Calculated properties

crystal, symmetry, method, average volume per atom [Å3/atom]
magnesium zirconium trioxide, No. 161, PBE0, 11.4